HSE06-D3(BJ)//r2SCAN+rVV10 run on hydroxylated rutile SnO2(110), with 4.7 terminal OH and 4.7 bridging OH per nm², reaction O-H* + WF6 → O-WF5* + HF (first ligand exchange), 1.29 nm² cell (remark: r2SCAN+rVV10 missed its lab check on barriers; sensitive to the slab's thickness) finished: activation barrier from an intermediate = 0.70 eV, E_TS relative to separated reactants = -0.46 eV, reverse activation energy from an intermediate = 0.83 eV, effective energy barrier including the desorption step (largest climb from any state to any later state) = 0.94 eV
r2SCAN+rVV10 run on Cu(110) surface, no adsorbates or surface termination groups, reaction SiH4 → SiH3* + H* (dissociative adsorption), 1.08 nm² surface cell finished: R(Si-H) in the transition-state geometry, bond broken = 1.92 angstrom, minimum possible magnitude of the imaginary frequency at the saddle point = 462 cm^-1
r2SCAN+rVV10 run on one Re atom on suspended single-layer 1H-WSe2 with two adjacent Se2 double vacancies, each an empty column, at its adsorption site (remark: this method missed its lab check) finished: vertical distance from the sheet midplane = 1.21 angstrom
HSE06-D3(BJ)//r2SCAN+rVV10 with a ωB97M-V cluster correction run on (101) surface of α-cristobalite SiO2 with 4.9 Q³ silanols per nm², reaction O-SiH2(NEt2)* + NH3 → O-SiH(NH2)(NEt2)* + H2 (co-reactant's ligand exchange; following O-H* + SiH2(NEt2)2 → O-SiH2(NEt2)* + HNEt2; the grafted Si is bonded to one O of the surface), 1.63 nm² supercell (remark: r2SCAN+rVV10 missed its lab check on barriers; a higher saddle may lie on the way) finished: E(TS) − E(adsorbed reactants) = 1.55 eV, TS energy relative to isolated reactants = 0.85 eV, reverse activation energy relative to the adsorbed products = 1.62 eV
PBEsol (partly with r2SCAN force constants) + T-matrix and Boltzmann transport run on ZnTe, Si at the Zn position, neutral, off-site Si, vacancy–interstitial-like, defect concentration 1×10²⁰ cm⁻³ (remark: the same calculation in r2SCAN missed its lab check) finished: lattice thermal conductivity suppression (1 − κ_L/κ_L,0) at room temperature = 53 %, additional thermal resistivity at room temperature = 52 m K/kW
HISS run on C vacancy near the SiO2/4H-SiC(1-100) interface, 1-O, 3-Si bonded site in 4H-SiC, 0.2 Å from interface 1 (remark: one site in one model; one charge is only metastable; the defect moves or rebonds away from this site; its rebonding leaves an atom further out short of a bond; not converged with the cell's size; the same calculation in HSE06 missed its lab check) finished: (0/-2) charge transition level above the VBM of 4H-SiC = 4.26 eV, (-1/-2) charge transition level above the VBM of 4H-SiC = 4.25 eV
r2SCAN+rVV10 run on ML ZrSe2/ML Al2Se3 vdW heterostructure (Al2Se3 in the polar α-In2Se3 phase), 1×1/1×1 stacking, polar layer strained to match, polarization pointing toward ZrSe2 on its tetrahedral side (remark: not checked against measurements; rough, as the gap is nearly or fully closed) finished: valence band maximum at 0.25 of the way from Γ to M relative to the upper vacuum level = -5.189 eV, proportion of the valence-band-edge state localised in layer 1 from the bottom = 100 %, proportion of the valence-band-edge state localised in layer 2 from the bottom = 0.00 %, M-valley conduction band edge E_c relative to the vacuum level on the upper side = -5.177 eV, contribution of layer 1 from the bottom to the conduction band minimum = 1 %, contribution of layer 2 from the bottom to the conduction band minimum = 99 %
G0W0@ωB97X-D3(BJ)//ωB97X-D3(BJ) run on gaseous SiBrI3, name: bromotriiodosilane (remark: not checked against measurements) finished: binding energy of the occupied level numbered 8 from the HOMO, degenerate sets counted once = 21.5 eV, binding energy of the occupied level numbered 9 from the HOMO, degenerate sets counted once = 22.5 eV, binding energy of the occupied level numbered 10 from the HOMO, degenerate sets counted once = 24.9 eV
optB88-vdW//rev-vdW-DF2 run on surface reaction ZrI4* + AlI3* → AlI4* + ZrI3* on Al-terminated D0_23-ZrAl3(110) (remark: the same calculation in rev-vdW-DF2 missed its lab check; the path's real top is probably higher; only an estimate, as no saddle converged; further bonds break past the saddle; the top lies below the separated reactants or products) finished: E_a relative to separately adsorbed reactants = 0.77 eV
HSE06 (partly with r2SCAN force constants) + T-matrix and Boltzmann transport run on cubic BN, Cl at the N position, charge state 0, 1×10²⁰ defects per cm³ (remark: the same calculation in r2SCAN missed its lab check; from a small supercell, whose images affect the defect strongly) finished: lattice thermal conductivity suppression (1 − κ_L/κ_L,0) at room temperature = 57 %, additional thermal resistivity at room temperature = 1.5 m K/kW
optB88-vdW//rev-vdW-DF2 run on reaction Ni(CH2CHCH2)(Cp)* → Ni(CH2CHCH2)* + (Cp)* on Si-terminated NiSi2(111) precovered with 5.2 CH2CHCH2 per nm², surface cell area 1.15 nm² (remark: the same calculation in rev-vdW-DF2 missed its lab check on clean surfaces' barriers; the surface itself rearranges; the layer rearranges into a lower form than its reference; counts from the reactant's rearranged layer; the top may be too high, as its layer is in a higher form than the reactant's; the search may have missed a lower arrangement of the layer; a lower path may have been missed; only an estimate, as no saddle converged) finished: activation energy (E_a) relative to the adsorbed reactant state = 4.22 eV
r2SCAN+rVV10 run on β-Si3N4(0001) with 6.0 NH2/nm² and 6.0 NH/nm², band of the symmetric N-H stretch of weakly hydrogen-bonded NH2 bonded to Hf and Si (one mode per cell) at the reacting site after the step N-Hf(NH2)(NEtMe)2* + NH3 → N-Hf(NH2)2(NEtMe)* + HNEtMe (earlier: Hf(NEtMe)4 binds at N-H and loses NEtMe as HNEtMe, then NH3 replaces the grafted group's NEtMe with NH2, releasing HNEtMe), cell area 1.5 nm² (remark: not checked against measurements; the product may have lower forms) finished: IR intensity per cell with the field normal to the surface = 0.0 km/mol
DD-r2SCAN + one-dimensional multiphonon theory with HSE06 coupling run on β-Ga2O3 (space group C2/m), Fe on Ga's site next to interstitial H, on the Ga site with 6 O neighbours at a mean 2.00 Å, net spin 5 μB at charge +1 and 4 μB at charge 0, in a metastable form at charge +1 (remark: other routes probably dominate; such values missed their lab check badly, and real capture can be far faster) finished: electron-capture cross section of the +1 charge state at room temperature, direct multiphonon process = 1.5e-17 cm²
r2SCAN on r2SCAN+rVV10 geometries run on free-standing (001) slab of monoclinic (P21/c) ZrO2 with 2 cation layers, exchange of one O for 2 F on both faces, 2 per face per 27 Å² cell (remark: not checked against measurements; the bare film is only metastable) finished: oxygen-to-fluorine substitution energy of the bare film per O replaced by 2 F (reactant HF, byproduct H2O, negative if favorable) = -2.453 eV
TASK on r2SCAN geometries run on α-Ga2O3 (R-3c) with Zr on 1.56% of the Ga sites (6.5×10²⁰ cm⁻³), periodic array of neutral dopants, at the undoped r2SCAN lattice, no spin-orbit coupling (remark: the same calculation in HSE06 missed its lab check) finished: computed energy gap change due to doping, between the band edges of host character = 0.050 eV
r2SCAN on r2SCAN+rVV10 geometries run on pristine monoclinic HfO2(001), O atom (bonded to 2 H, and to 2 Hf of the surface; donating an H bond to O) of intact adsorbed H2O, surface coverage 0.95 nm⁻² (remark: the surface is metastable, as it has a lower form; at best metastable, as a reacted form is lower) finished: Bader effective charge of oxygen in the ground state = -1.38 e, final-state partial charge on O from Bader analysis, including the charge of the core hole = -0.89 e, Bader electrons gained by the adsorbate upon core-hole creation (overestimates the charge transfer) = 0.26
RPBE on r2SCAN geometries run on Ni2Si (space group Pnma, no. 62), vacancy-assisted Ga migration, Ni sublattice, paired with V_Ni, lattice parameters b < a < c (remark: not checked against measurements; activation energies built on it missed their lab check) finished: E_m along [010] = 1.02 eV, upper bound on the migration barrier for three-dimensional diffusion = 1.25 eV, peak energy of the highest impurity–vacancy exchange step, measured from the most strongly bound impurity–vacancy pair = 0.96 eV
HSE06 on r2SCAN geometries run on amorphous In-Ga-O with In:Ga = 1:2, Ga atom (bonded to 6 O; to 5 O without the defect; 3.01 Å from the defect) at an O vacancy holding one H (charge +1; as H on metal; the missing O was bonded to 1 In and 2 Ga; nearest metals Ga at 1.8 Å, Ga at 1.9 Å, In at 2.1 Å, Ga at 3.0 Å and Ga at 3.3 Å) (remark: such values missed their lab check; a learned potential made the glass) finished: nuclear quadrupole coupling constant C_Q of ⁷¹Ga = 19.8 MHz
transition-state theory on PBEsol with r2SCAN+rVV10's prefactor run on isolated Ir adatom on Au(111) (remark: the same calculation in r2SCAN+rVV10 missed its lab check on barriers; functionals disagree on its spin; only a scale, as the barrier is under 3 kT) finished: hopping rate per path in the easiest direction at 400 °C = 1.4e+11 s⁻¹
r2SCAN+rVV10//rev-vdW-DF2 run on Cl transfer to the surface (AlCl3* → AlCl2* + Cl*) on the Al-terminated Al3Ti(110) slab with a preadsorbed F layer of 15.0 atoms nm⁻², A = 1.4 nm² (remark: the same calculation in rev-vdW-DF2 missed its lab check on clean surfaces' barriers; the surface itself rearranges; the layer rearranges into a lower form than its reference; an adsorbed state may be short-lived; the saddle has no imaginary mode on a rigid slab; counts from the reactant's rearranged layer; may include a further rebuilding of the surface) finished: activation energy (E_a) relative to the adsorbed reactant state = 0.76 eV
HSE06 ΔSCF on r2SCAN geometries run on amorphous Ga-Zn-O with Ga:Zn = 5:1, O atom (of a hydroxyl; neighbours Ga at 1.91 Å (which has 5 O), Ga at 1.95 Å (3 O); H at 1.007 Å; 1.01 Å from the defect) at interstitial H (charge -1; as a hydroxyl; nearest metals Ga at 2.4 Å, Ga at 2.5 Å, Ga at 2.6 Å, Ga at 2.6 Å and Ga at 2.9 Å) (remark: a learned potential made the glass; metals trap two of the electrons; includes a lasting rearrangement of the glass; without the cell's charged background, about 0.2 eV higher per unit of positive charge) finished: ΔBE(O 1s) relative to the O mean in the defect-free film = 0.92 eV
optB88-vdW//rev-vdW-DF2 run on the reaction Co(acac)3* → Co(CH3C(O)CC(CH3)O)(acac)2* + H* on Co/Si-terminated CoSi2(110), acac: acetylacetonate (remark: the same calculation in rev-vdW-DF2 missed its lab check) finished: activation energy (E_a) relative to the adsorbed reactant state = 0.81 eV, transition-state energy referenced to the vapour-phase reactant = -1.20 eV
rev-vdW-DF2 + harmonic transition-state theory run on H in-diffusion at Si/Ti-terminated Ti5Si3(0001), weakest-bound adatom at 10.4 H/nm² coverage (5 per cell), other adatoms staying on the surface, most stable site within 2.15 Å of the surface → most stable site at 2.15–4.3 Å depth, tunneling neglected (remark: not checked against measurements) finished: log₁₀[k(200 °C)/s⁻¹] = 9.0, log₁₀[k(300 °C)/s⁻¹] = 9.7, log₁₀[k(400 °C)/s⁻¹] = 10.2
transition-state theory on ωB97M-V//r2SCAN+rVV10 with a CCSD(T) cluster correction run on Ge(100)-(2×1):SH,H with one SH and one H per dimer and the SH groups aligned along one side of the row, reaction S-H* + InMe3 → S-InMe2* + CH4 (first ligand exchange), 1.28 nm² surface cell (remark: r2SCAN+rVV10 missed its lab check on barriers) finished: log10 k_ads→TS (k in s⁻¹) at 300 °C = 5.9, log10 k_ads→TS (k in s⁻¹) at 400 °C = 6.9
r2SCAN+rVV10 run on bare rutile TiO2(110), reaction Ti(tfac)3* + Htfac(g) → Ti(tfac)4* + H* (on O) (tfac = trifluoroacetylacetonate) at a top Ti atom (originally bonded to 5 O), 1.15 nm² cell (remark: not checked against measurements; a state may be metastable; crowded by its periodic images; sensitive to the slab's thickness) finished: reaction energy of ligand uptake = -1.01 eV
RPBE-D3//r2SCAN+rVV10 run on Si2H6 on the bare GaN(10-10) surface, coverage 1.01 per nm², reacted: split into Si2H4 (on N) and 2 × H (on Ga), 2 Si-H bonds opened (remark: not checked against measurements; other products may be lower) finished: reactive adsorption energy E_ads vs. gas-phase adsorbate (more negative = stronger binding) = -3.84 eV
r²SCAN run on amorphous indium gallium zinc oxide with an atomic ratio of In:Ga:Zn = 3:2:1, O atom (bonded to 1 In, 1 Ga and 1 Zn; 3.78 Å from the defect) at interstitial H (charge -1; as H on metal; nearest metals In at 1.8 Å, Ga at 2.5 Å, Zn at 2.7 Å, In at 3.0 Å and Ga at 3.1 Å) (remark: such values missed their lab check; a learned potential made the glass; usually not the lowest form at this charge; the sign means little, as η is near 1) finished: ¹⁷O quadrupolar coupling constant C_Q = 5.22 MHz, asymmetry parameter η of the electric field gradient tensor = 0.94
r2SCAN+rVV10 run on monoclinic (P21/c) Hf0.5Zr0.5O2 with Y on 12.5% of the cation sites and Mo on 6.25% of the cation sites, stress-free, one quasi-random Hf13Zr13Y4Mo2O64 cell finished: average Born effective charge of Y = 4.00 e, average Born effective charge of Hf = 5.25 e, average Born effective charge of Zr = 5.28 e, average Born effective charge of Mo = 6.36 e, average Born effective charge of O = -2.59 e
r2SCAN with semicore states run on amorphous In-Zn-O with In:Zn = 2:1, In atom (bonded to 5 O at 2.11 to 2.23 Å), quenched sample no. 3, free of defects (remark: such values missed their lab check, which had only other elements; a learned potential made the glass) finished: C_Q(¹¹⁵In) = 294 MHz
HSE06 on r2SCAN geometries run on amorphous indium gallium zinc oxide with an atomic ratio of In:Ga:Zn = 1:3:2, Ga atom (neighbours O at 1.86, 1.88 and 2.01 Å; nearest metal Zn at 2.61 Å; 2.84 Å from the defect) with the most spin in its sphere at an O vacancy holding one H (charge 0; as H on metal; the missing O was bonded to 1 In and 2 Ga; nearest metals Ga at 1.7 Å, In at 2.2 Å, Ga at 2.8 Å, Ga at 2.8 Å and Ga at 3.3 Å) (remark: not checked against measurements; a learned potential made the glass; this method's Ga and In couplings were 30 to 70% too small in two measured radicals; the isotropic part lacks core polarization; this form is never the stable one in HSE06) finished: a_iso for ⁶⁹Ga = 3573 MHz, principal value of A(⁶⁹Ga) with the smallest magnitude = 3496 MHz, principal ⁶⁹Ga hyperfine coupling constant of intermediate magnitude = 3496 MHz, gallium-69 principal hyperfine parameter A of largest magnitude = 3728 MHz
r2SCAN+rVV10 on rev-vdW-DF2 geometries run on Ag(111) (clean surface), ordered monolayer of the alcohol C4H10O (R-OH → RO* + ½ H2, R = butyl), 5.56 molecules per square nanometre, with 2 in the computational cell (remark: not checked against measurements) finished: reaction energy per molecule relative to the uncoated surface and gas-phase molecules (negative = favorable) = -0.16 eV, substrate work function before coating = 4.53 eV
r2SCAN+rVV10//rev-vdW-DF2 run on F transfer from adsorbed SiCl3F to the Si/Ti-terminated C54-TiSi2(131) surface (unit cell with a < b < c) to give SiCl3* and F* (remark: not checked against measurements) finished: reaction energy E_rxn, non-interacting separate adsorbates = -1.89 eV